Simulation summary

When tetragonal Al4PAs2Sb (P-4m2) (using the Ga4PAs2Sb cell parameters) is calculated with PET-OMat-S (machine-learned potential), the frequency of the lowest Γ-point optical mode (negative values denote imaginary frequencies) is 66.01 1/cm.

We ran r²SCAN+rVV10 on monoclinic SnTi2S6 (C2/m) (using the SnTi2Se6 cell parameters) and found that its frequency of the lowest Γ-point optical mode (negative values denote imaginary frequencies) is 19.71 1/cm.

When orthorhombic BaIn2 (Imma) ((001) biaxial strain, ε∥ = +1.5%, ε⊥ = 0) is calculated with PBEsol, the frequency of the lowest Γ-point optical mode (negative values denote imaginary frequencies) is 56.21 1/cm.

When rhombohedral ZrS2 (R-3m) (P = 1.5 GPa) is calculated with r²SCAN+D3(BJ), the frequency of the lowest Γ-point optical mode (negative values denote imaginary frequencies) is 166.7 1/cm.

When trigonal ZrSiC2 (P3m1) (P = 10 GPa) is calculated with SOGGA11, the frequency of the lowest Γ-point optical mode (negative values denote imaginary frequencies) is 169.6 1/cm.

We ran r²SCAN on trigonal Ga4Al2As5Sb (P3m1) and found that its frequency of the lowest Γ-point optical mode (negative values denote imaginary frequencies) is 37.78 1/cm, its lattice thermal conductivity at 300 K, averaged over x, y and z is 28.00 W m⁻¹ K⁻¹, its κph(300 K) perpendicular to the c axis is 32.53 W m⁻¹ K⁻¹ and its direction-averaged lattice contribution to the thermal conductivity at 300 K with every element isotopically pure is 28.53 W m⁻¹ K⁻¹.

When cuprite (Cu2O) (uniaxial strain ε = +1.5% along [110]) is calculated with PBEsol, the frequency of the lowest Γ-point optical mode (negative values denote imaginary frequencies) is 66.70 1/cm.

We ran PBEsol on rhombohedral MgInAlO4 (R3m) (uniaxial strain ε = +2% along [0001]) and found that its frequency of the lowest Γ-point optical mode (negative values denote imaginary frequencies) is 115.3 1/cm, its lattice thermal conductivity at 300 K, averaged over x, y and z is 24.21 W m⁻¹ K⁻¹, its κph(300 K) perpendicular to the c axis is 28.04 W m⁻¹ K⁻¹, its lattice thermal conductivity κL along c at 300 K is 16.56 W m⁻¹ K⁻¹ and its direction-averaged lattice contribution to the thermal conductivity at 300 K with every element isotopically pure is 24.38 W m⁻¹ K⁻¹.

When tetragonal YBiO2I2 (P4mm) is calculated with LDA, the frequency of the lowest Γ-point optical mode (negative values denote imaginary frequencies) is 58.11 1/cm, the average ε∞ is 6.625, the polarization-averaged long-wavelength refractive index is 2.574 and the birefringence (ne − no) is -0.338.

When rhombohedral KSr2O6I (R-3) is calculated with PBEsol, the frequency of the lowest Γ-point optical mode (negative values denote imaginary frequencies) is 98.85 1/cm, the average ε∞ is 3.310, the polarization-averaged long-wavelength refractive index is 1.819 and the birefringence (ne − no) is 0.014.

We ran HSE06 on trigonal Ti6O (P-31m) (+2% axial strain along [11-20] at fixed cross-section) and found that its frequency of the lowest Γ-point optical mode (negative values denote imaginary frequencies) is 171.5 1/cm.

When orthorhombic V2MoO8 (Cmm2) ((001) plane strained biaxially by -1%) is calculated with r²SCAN, the frequency of the lowest Γ-point optical mode (negative values denote imaginary frequencies) is -121.0 1/cm, the average ε∞ is 5.420 and the polarization-averaged long-wavelength refractive index is 2.328.

When tetragonal ZrInAl2 (I-4m2) is calculated with PBEsol, the frequency of the lowest Γ-point optical mode (negative values denote imaginary frequencies) is 131.8 1/cm, the basal-plane ρe-ph at 300 K is 10.99 μΩ-cm, the phonon contribution to the c-axis resistivity at 300 K is 11.78 μΩ-cm, the e-ph coupling constant is 0.196 and the mean free path of electrons at 300 K is 15.77 nm.

When MgZn4SSe4 (R3m) is calculated with PBEsol, the frequency of the lowest Γ-point optical mode (negative values denote imaginary frequencies) is 32.87 1/cm, the average ε∞ is 6.595, the polarization-averaged long-wavelength refractive index is 2.568 and the birefringence (ne − no) is -0.037.

We ran PBEsol on ZrHfNbN3 (P3m1) (-2.25% biaxial strain in the (0001) plane, other dimensions held) and found that its frequency of the lowest Γ-point optical mode (negative values denote imaginary frequencies) is 136.0 1/cm.

We ran HSE06 on orthorhombic TiNi5 (Cmmm) and found that its frequency of the lowest Γ-point optical mode (negative values denote imaginary frequencies) is 173.6 1/cm.